Simulation summary

We ran PBEsol on monoclinic NaScZn$_4$N$_4$ in P2/m and found that its transverse elastic wave velocity in the polycrystal is 3.783 km s⁻¹ and its Debye characteristic temperature from elastic data is 557.8 K.
We ran PBEsol on trigonal MgZn$_5$S$_3$Te$_3$ in P31m and found that its transverse elastic wave velocity in the polycrystal is 2.200 km s⁻¹ and its Debye characteristic temperature from elastic data is 253.8 K.
We ran MACE-MPA-0 (machine-learned potential) on monoclinic MgCd$_2$Zn$_3$O$_6$ in C2 and found that its transverse elastic wave velocity in the polycrystal is 2.388 km s⁻¹ and its Debye characteristic temperature from elastic data is 334.4 K.
We ran PBEsol on Zn2SiO4 in Pbam and found that its transverse elastic wave velocity in the polycrystal is 3.510 km s⁻¹ and its Debye characteristic temperature from elastic data is 560.9 K. Measurements on Zn2SiO4 (willemite, R-3) find a Debye temperature of 815 K (298 K, calorimetric, effective value from room-temperature heat capacity).
When orthorhombic Cu$_2$NiO$_4$ in Imma is calculated with SevenNet-0 (machine-learned potential) (remark: doubtful: it relaxed to a cell whose proportions differ from the given one's by over 8%), the transverse elastic wave velocity in the polycrystal is 1.829 km s⁻¹ and the Debye characteristic temperature from elastic data is 285.2 K.
We ran PET-OMAD-S (machine-learned potential) on monoclinic Pb$_9$Cd$_3$SeS$_5$Te$_6$ in Cm and found that its transverse elastic wave velocity in the polycrystal is 1.605 km s⁻¹ and its Debye characteristic temperature from elastic data is 176.1 K.
We ran PET-OMAD-S (machine-learned potential) on rhombohedral ordered PdTe$_{1.25}$Se$_{0.75}$ in R3 and found that its transverse elastic wave velocity in the polycrystal is 1.715 km s⁻¹ and its Debye characteristic temperature from elastic data is 205.1 K.
When monoclinic HfGeZrTiO$_8$ in P2 is calculated with r2SCAN+D3(BJ), the transverse elastic wave velocity in the polycrystal is 3.088 km s⁻¹ and the Debye characteristic temperature from elastic data is 447.5 K.